PBEsol (partly with r²SCAN force constants) + T-matrix and Boltzmann transport run on 4H-carborundum, Ir-on-Si substitution, 4H, hexagonal silicon site, +1 charge state, defect density 1e20 cm⁻³, electron-phonon scattering neglected, isotropic average (remark: the same calculation in r2SCAN missed its lab check on dopants that give free carriers; the defect's scattering is probably a little low; from a small supercell, whose images affect the defect strongly; the force constants are rough) finished: κL (300 K, defect IFC perturbation only) = 302 W m-1 K-1
HSE06 (partly with r²SCAN force constants) + T-matrix and Boltzmann transport run on germanium-I, substitutional P, +1 charge state, 1 × 10²⁰ defects per cm³, excluding phonon scattering by free carriers (remark: the same calculation in r2SCAN missed its lab check on dopants that give free carriers) finished: κ_lat at 300 K with boundary scattering (L = 20 nm) = 8.08 W m-1 K-1, κ_lat at 300 K with boundary scattering (L = 100 nm) = 17.6 W m-1 K-1, κ_lat at 300 K with boundary scattering (L = 1000 nm) = 33.2 W m-1 K-1
r²SCAN + T-matrix and Boltzmann transport run on bixbyite indium sesquioxide, N-on-O substitution, charge 0, 1 unpaired e⁻, defect conc. 1E20/cm³ (remark: this method missed its lab check; leaves out scattering by the defect's spin or reorientation) finished: lattice thermal conductivity at 300 K with defect scattering from the mass difference only = 13.4 W m-1 K-1, κL (300 K, defect IFC perturbation only) = 12.6 W m-1 K-1
r²SCAN + T-matrix and Boltzmann transport run on zinc-blende InAs (F-43m), Er on In's site, neutral, 1e20 defects/cm³ (remark: this method missed its lab check; the host's gap nearly or wholly closes in this functional) finished: κ_lat at 300 K with boundary scattering (L = 20 nm) = 2.80 W m-1 K-1, κ_lat at 300 K with boundary scattering (L = 100 nm) = 5.34 W m-1 K-1, κ_lat at 300 K with boundary scattering (L = 1000 nm) = 9.22 W m-1 K-1
PBEsol (partly with r²SCAN force constants) + T-matrix and Boltzmann transport run on α-Al2O3 (R-3c), interstitial C, charge +4, no free-carrier scattering, 1e20 defects/cm³, averaged over directions (remark: the same calculation in r2SCAN missed its lab check on dopants that give free carriers; the defect's scattering is probably a little low) finished: κ_lat at 300 K with boundary scattering (L = 20 nm) = 9.51 W m-1 K-1, κ_lat at 300 K with boundary scattering (L = 100 nm) = 15.1 W m-1 K-1, κ_lat at 300 K with boundary scattering (L = 1000 nm) = 22.7 W m-1 K-1
PBEsol (partly with r²SCAN force constants) + T-matrix and Boltzmann transport run on alpha-gallium(III) nitride, F at an interstitial site, -1 charge state, 1 × 10²⁰ defects per cm³, excluding phonon scattering by free carriers (remark: the same calculation in r2SCAN missed its lab check on dopants that give free carriers; the defect's scattering is probably a little low) finished: κ_lat perpendicular to c at 300 K = 155 W m-1 K-1, c-axis lattice thermal conductivity κL at 300 K = 152 W m-1 K-1
r²SCAN + T-matrix and Boltzmann transport run on α-Ga2O3 (R-3c), P on Ga's site, neutral, 1e20 defects/cm³ (remark: this method missed its lab check) finished: κ_lat perpendicular to c at 300 K = 14.1 W m-1 K-1, c-axis lattice thermal conductivity κL at 300 K = 14.5 W m-1 K-1
PBEsol (partly with r²SCAN force constants) + T-matrix and Boltzmann transport run on zincblende aluminium phosphide (#216), O-on-P substitution, off-centre O configuration with q = -1, phonon–electron scattering omitted (remark: the same calculation in r2SCAN missed its lab check on dopants that give free carriers; the defect's scattering is probably a little low) finished: 300 K lattice thermal conductivity at a defect density of 1E17 cm-3 = 82.5 W m-1 K-1, lattice thermal conductivity at 300 K for a defect concentration of 1 × 10¹⁸ cm⁻³ = 81.5 W m-1 K-1, κ_lat(300 K) at a defect concentration of 1×10¹⁹ cm⁻³ = 72.7 W m-1 K-1, kph (300 K, defect conc. 1e20 cm⁻³) = 42.1 W m-1 K-1, lattice thermal conductivity at 300 K for a defect concentration of 1 × 10²¹ cm⁻³ = 16.2 W m-1 K-1
HSE06 (partly with r²SCAN force constants) + Boltzmann transport (3- and 4-phonon and isotope scattering) run on zincblende zinc(II) selenide (#216) (remark: only informally compared with measurements) finished: κ_lat at 300 K with boundary scattering (L = 20 nm) = 4.19 W m-1 K-1, κ_lat at 300 K with boundary scattering (L = 100 nm) = 8.46 W m-1 K-1, κ_lat at 300 K with boundary scattering (L = 1000 nm) = 14.0 W m-1 K-1
r²SCAN + T-matrix and Boltzmann transport run on diamond cubic elemental silicon, substitutional Re, q = -1, no scattering by free electrons or holes (remark: this method missed its lab check on dopants that give free carriers; rough, as it's largely extrapolated to long waves) finished: lattice thermal conductivity at 300 K for a defect concentration of 1 × 10²¹ cm⁻³ = 16.8 W m-1 K-1
HSE06 (partly with r²SCAN force constants) + T-matrix and Boltzmann transport run on β-trisilicon tetranitride (#176), Er-on-Si substitution, defect charge -1, conc. 1E20 cm-3, w/o free-carrier scattering, directional avg. (remark: the same calculation in r2SCAN missed its lab check on dopants that give free carriers; the defect's scattering is probably a little low; this method makes the pure crystal's conductivity far too high) finished: κL (300 K, defect IFC perturbation only) = 72.4 W m-1 K-1
PBEsol (partly with r²SCAN force constants) + T-matrix and Boltzmann transport run on wurtzite AlN (P63mc), Ta on Al's site, neutral, 2 unpaired electrons, 1e20 defects/cm³ (remark: the same calculation in r2SCAN missed its lab check; leaves out scattering by the defect's spin or reorientation) finished: κ_lat perpendicular to c at 300 K = 93.1 W m-1 K-1, c-axis lattice thermal conductivity κL at 300 K = 97.8 W m-1 K-1
HSE06 (partly with r²SCAN force constants) + T-matrix and Boltzmann transport run on wurtzite beryllia, Sb-on-Be substitution, defect charge +1, conc. 1E20 cm-3, w/o free-carrier scattering, directional avg. (remark: the same calculation in r2SCAN missed its lab check on dopants that give free carriers) finished: lattice thermal conductivity at 300 K with defect scattering from the mass difference only = 191 W m-1 K-1
HSE06 (partly with r²SCAN force constants) + T-matrix and Boltzmann transport run on carbon (#227), substitutional Ir, +1 charge state, 1 × 10²⁰ defects per cm³, excluding phonon scattering by free carriers (remark: the same calculation in r2SCAN missed its lab check on dopants that give free carriers; from a small supercell, whose images affect the defect strongly) finished: lattice thermal conductivity at 300 K with defect scattering from the mass difference only = 521 W m-1 K-1, κL (300 K, defect IFC perturbation only) = 1150 W m-1 K-1
r²SCAN + T-matrix and Boltzmann transport run on c-boron nitride, In-on-B substitution, N_defect = 1E+20 cm-3, zero defect charge (remark: this method missed its lab check) finished: κ_lat at 300 K with boundary scattering (L = 20 nm) = 55.4 W m-1 K-1, κ_lat at 300 K with boundary scattering (L = 100 nm) = 132 W m-1 K-1, κ_lat at 300 K with boundary scattering (L = 1000 nm) = 214 W m-1 K-1
HSE06 (partly with r²SCAN force constants) + T-matrix and Boltzmann transport run on monoclinic ZrO2 (P21/c), Sn on Zr's site, neutral, 1e20 defects/cm³, averaged over directions (remark: the same calculation in r2SCAN missed its lab check; the host's anharmonic force constants fit less well than usual) finished: κ_lat at 300 K with boundary scattering (L = 20 nm) = 4.85 W m-1 K-1, κ_lat at 300 K with boundary scattering (L = 100 nm) = 7.03 W m-1 K-1, κ_lat at 300 K with boundary scattering (L = 1000 nm) = 9.29 W m-1 K-1